Task: estimate the r²SCAN+U+rVV10 result for ordered TiI2.5Br0.5 [Amm2, no. 38].
Answer: electrons per atom (filled shells, Ti 3d) 2.6, band centre from the valence band top (filled shells, Ti 3d) -1.95 eV, electrons per atom (filled shells, I 5p) 5.3, band centre from the valence band top (filled shells, I 5p) -2.07 eV, electrons per atom (filled shells, Br 4p) 5.4 and band centre from the valence band top (filled shells, Br 4p) -3.14 eV

Task: estimate the r²SCAN+U result for NaHf2VF11 [C2/m, no. 12].
Answer: elastic constant (C11) 142 GPa, elastic constant (C12) 13.4 GPa, elastic constant (C13) 60.8 GPa, elastic constant (C22) 131 GPa, elastic constant (C23) 46.6 GPa and elastic constant (C33) 159 GPa

Q: What does DFT-r2SCAN give for Ni15Cu4Ga [P4/mmm, no. 123]?
A: The energy of formation is -0.01 eV/atom.

Q: What does r²SCAN with spin–orbit coupling give for Al2SnOCl6 [P21/c]?
A: The r2SCAN gap with the coupling is 4.26 eV.

Q: What does DFT-r2SCAN give for MgGaAl3 [P21/m]?
A: The plasma frequency is 6.88 eV, the rms Fermi velocity is 9.79 ×10⁵ m/s, the resistivity times mean free path is 10.7 ×10⁻¹⁶ Ω m², the lowest plasma frequency is 5.82 eV, the highest plasma frequency is 7.67 eV and the resistivity times mean free path along best axis is 8.98 ×10⁻¹⁶ Ω m².

Q: What does r²SCAN+rVV10 give for Mg(ClO2)2·6H2O [P42/nmc, no. 137]?
A: The field gradient Vzz (Mg) is -0.099 ×10²¹ V/m², the field gradient's asymmetry (Mg) is 0.00, the quadrupole coupling size (Mg) is 0.476 MHz, the highest NQR line (Mg) is 0.143 MHz, the field gradient Vzz (Cl) is -54.3 ×10²¹ V/m² and the field gradient's asymmetry (Cl) is 0.46.

Task: estimate the r²SCAN with spin–orbit coupling result for Ba2Y2Zn8O13 [Cm, no. 8].
Answer: valence spin splitting 0.00 meV and conduction spin splitting 0.00 meV

Q: What does DFT-r2SCAN give for CaGaSi [P63/mmc]?
A: The energy of formation is -0.54 eV/atom.

Q: What does DFT-r2SCAN give for Hf3Co6P5 [Pmmn]?
A: The net spin moment (with spin-orbit coupling) is 0.83 μB per formula unit.

Q: What does r²SCAN+rVV10 give for damaraite (Pb3O2(OH)Cl)?
A: The calculated band gap is 2.50 eV.

Q: What does DFT-r2SCAN give for Ca2Rh3Ir2B4 [Fmmm, no. 69]?
A: The mean Bader basin volume (Ca) is 12.8 Å³, the mean Bader basin volume (Rh) is 17.7 Å³, the mean Bader basin volume (Ir) is 18.5 Å³ and the mean Bader basin volume (B) is 8.8 Å³.

Q: What does r²SCAN+rVV10 give for Nb2WTe4Se2 [R3m, no. 160]?
A: The mean Bader basin volume (Nb) is 15.4 Å³, the mean Bader basin volume (W) is 15.8 Å³, the mean Bader basin volume (Te) is 31.6 Å³ and the mean Bader basin volume (Se) is 26.2 Å³.

Task: estimate the r²SCAN+U shifted to the HSE06 gap result for Sr2CeCrO6 [P21/c, no. 14].
Answer: calculated onset above band gap 0.23 eV, onset of direct absorption at 10 per μm 2.83 eV, direct absorption at 589 nm 0.00 per μm and efficiency of an ideal solar cell 0.5 μm thick by direct absorption 7.8 %

Task: estimate the DFT-HSE06 result for LiEuO2 [Pnma, no. 62].
Answer: calculated band gap 3.28 eV

Task: estimate the DFT-r2SCAN result for SrCuZn(PO4)2 [P-1, no. 2].
Answer: elastic constant (C45) 3.5 GPa, elastic constant (C46) 3.2 GPa and elastic constant (C56) 6.0 GPa

Q: What does DFT-r2SCAN give for CaEu2OsO6 [P21/c, no. 14]?
A: The net moment is 1.00 μB/atom.